monoclinic hafnium oxide (space group P2_1/c), N at an interstitial site, C1-symmetric defect with net charge +3 by PBEsol at r²SCAN's lattice → interatomic distance d_N–O from the defect N, averaged over 2 adjacent O atoms 1.280 Å
InGaZnO4 (space group P2/m), N on O's site next to a vacancy of In, Ga and Zn ordered in rows, charge +2, C1 symmetry by r2SCAN → interatomic distance d_N–O from the defect N, averaged over 2 adjacent O atoms 1.266 Å, net spin magnetic moment 0 Bohr magnetons
monoclinic zirconia (space group P2_1/c), substitutional N impurity at the O site, charge state +4, 3-fold coordinated O site, C1 symmetry by HSE06 at r²SCAN's lattice → interatomic distance d_N–O from the defect N, averaged over 2 adjacent O atoms 1.344 Å